Calculated properties

stannous telluride (Cmc2$_1$) by HSE06 → calculated band gap E$_g$ 0.54 eV [measured: SnTe (phase not stated): band gap 0.3 eV (8e+20 carriers per cm³, 4.2 K, p-type, tunnelling)]
AgPtW (P4/nmm), -1.2% equibiaxial strain in (001) by PET-OMat-S (machine-learned potential) → mean atomic volume 16.1 Å³ per atom
zinc-blende aluminum monophosphide (F-43m), +2% [110] uniaxial strain by PET-OMAD-S (machine-learned potential) → energy difference ΔE with respect to the unstrained lattice 2.739 meV/atom, uniaxial stress σ (positive in tension) 2.177 GPa
Ce$_2$O$_2$S (P-3m1) by PBEsol → lowest ω$_{opt}$(Γ) (< 0 if imaginary) 109.9 1/cm
β-trisilicon tetranitride, +0.5% equibiaxial strain in (0001) by HSE06+BSE → binding energy of the lowest Q = 0 exciton 0.429 eV, 589 nm refractive index with excitonic contributions included 2.056 [measured: Si3N4 (β, P63/m): refractive index 2.05 (at 589 nm, least principal value, depends strongly on additives or impurities); unstrained Si3N4 (γ, spinel, Fd-3m): exciton binding energy 0.65 eV (approximate)]
Ga$_2$S$_2$Te (I4$_1$md), -1.5% [100] uniaxial strain by PBEsol (remark: without LO-TO splitting) → top zone-centre optical mode 378 1/cm
Ni4N (Pm-3m), -1.2% biaxial strain in the (001) plane by PBEsol → net spin moment 0.26 μB/atom
AlCd$_3$ScO$_6$ (R3m) by PBEsol → elastic-constant Debye temperature T$_D$ 315.2 K
Li3YSc2S3Te3 (P31m), -0.8% biaxial strain in the (10-10) plane by r²SCAN → mean atomic volume 24.6 Å³ per atom
RhV$_4$ (C2/m) by PBEsol → incompressibility 226 GPa
Pt$_2$S$_2$SeTe (Pm) by vdW-DF3-opt1 → calculated band gap E$_g$ 0.00 eV
manganese fluorotitanate (Fm-3m), ε = +2% along [111], all other strain components zero by DD-RSH-CAM → calculated band gap E$_g$ 8.62 eV
Cr$_4$MnCaSe$_8$ (F-43m), ε = +1% along [111], all other strain components zero by PBEsol → max. atomic spin moment m$_s$ 4.217 μB, energy difference ΔE with respect to the unstrained lattice 0.666 meV/atom, uniaxial stress σ (positive in tension) 0.969 GPa
uranium nitride bromide (P4/nmm) by PBEsol+SOC → max. atomic spin moment m$_s$ 1.538 μB, magnitude of the largest atomic orbital magnetic moment 1.537 μB
AgFr$_2$SbBr$_2$Cl$_4$ (I4/mmm) by r2SCAN+D4 → mean atomic volume 32.3 Å³ per atom
nickel monoaluminide (Pmmn) by SCAN (remark: doubtful: it includes the strain energy of another functional's geometry) → total energy with respect to the CsCl structure type 83.44 meV/atom